Crystal & System & Theory & Remark & Number of contacts from film O to electrode Rh, normalized by interface area [per nm²] & min. contact length (film O to electrode Rh) [Å] & Mean interfacial bond length between film O and electrode Rh [Å] & Number of contacts from film Zn to electrode Rh, normalized by interface area [per nm²] & min. contact length (film Zn to electrode Rh) [Å] & Mean interfacial bond length between film Zn and electrode Rh [Å] \\
\hline
wurtzite-type Zn$_{0.67}$Mg$_{0.33}$O(0001) capacitor with Rh-terminated RhAl(001) electrodes at zero bias & 8 cation planes thick, ordered alloy with zigzag chains of the rarer cation, CsCl-type RhAl strained to fit the film, abrupt single-domain model, at the interface that the polarization points away from & r2SCAN+rVV10 & not checked against measurements; the electrode is strained by up to 5.8% & 11.0 & 2.08 & 2.14 & 9.8 & 2.77 & 2.98 \\